Computed values

At the r²SCAN level, Nb₃HfC₂N₂ [P6̄m2] (remark: without LO-TO splitting) shows a highest zone-center phonon frequency of 706 cm⁻¹.
According to r²SCAN, ordered InSe₀.₇₅S₀.₂₅ [Pm3̄m] has a calculated band gap of 0.00 eV.
At the LDA level, Au₃Pt₄ [R3m] (+1% uniaxial strain along [0001]) shows a mean transverse strain of -0.342 %.
According to SevenNet-l3i5 (machine-learned potential), InAuSe₂ [P3m1] has a shear modulus (Hill average) of 6.44 GPa, a Young's modulus (Hill average) of 18.20 GPa, an elastic constant C11 of 71.60 GPa, an elastic constant C12 of 50.93 GPa, an elastic constant C13 of 27.10 GPa and an elastic constant C33 of 28.17 GPa.
According to vdW-DF-C09, AgNaO₂ [C2/m] (+4.5% shear strain between [010] and [100]) has a lowest optical phonon at the zone centre (negative if imaginary) of 160.1 cm⁻¹.
At the GGA-PBEsol level, Ni3Ag3Sn2 [P4mm] shows a lattice constant a of 4.015 Å, a lattice constant c of 7.555 Å, a density of 10.05 g/cm³, a mean distance to the nearest neighbour of 2.646 Å, a shortest distance from Ni to its first shell of neighbours of 2.540 Å and a longest distance from Ni to its first shell of neighbours of 3.201 Å.
According to GGA-PBEsol, AgSc₂KO₄ [C2/m] (+3% uniaxial strain along [100]) has a lattice constant a of 12.84 Å, a lattice constant b of 3.200 Å, a lattice constant c of 5.532 Å, a density of 4.674 g/cm³, a mean distance to the nearest neighbour of 2.127 Å and a shortest distance from Ag to its first shell of neighbours of 2.188 Å.
At the r²SCAN level, Si₂GeO₆ [C2] shows a calculated band gap of 5.51 eV.
At the SevenNet-0 (machine-learned potential) level, BiTiSr₂O₆ [P4/mmm] shows a shear modulus (Hill average) of 69.83 GPa, a Young's modulus (Hill average) of 176.5 GPa, an elastic constant C11 of 250.2 GPa, an elastic constant C12 of 54.48 GPa, an elastic constant C13 of 64.35 GPa and an elastic constant C33 of 255.5 GPa.
According to GW (G₀W₀@PBEsol), AlGa₂P₃ [I4̄m2] (on the lattice of Ga2AlAs3) has a calculated band gap of 1.99 eV.
According to MACE-MPA-0 (machine-learned potential), Co₄WNb [F4̄3m] (-2.25% uniaxial strain along [110], other dimensions held) has an energy relative to the unstrained cell of 7.392 meV/atom and a uniaxial stress, positive in tension of -8.792 GPa.
According to GGA-PBEsol, ordered Zn₀.₅Cd₀.₅Rh₂O₄ [F4̄3m] has a calculated band gap of 0.64 eV.